Simulation summary

[HSE06-D3(BJ)//r2SCAN+rVV10] amorphous HfO2 slab terminated by 6.7 F per nm², reaction HfCp(NMe2)3 → Hf(C5H5)(NMe2)2* + NMe2* (HfCp(NMe2)3 = (cyclopentadienyl)tris(dimethylamido)hafnium), 1.19 nm² of surface per supercell (remark: not checked against measurements; one patch of a glass that a learned potential made; the slab has a lower form): energy of the adsorbed products relative to the separated reactants, with surface annealing = -2.61 eV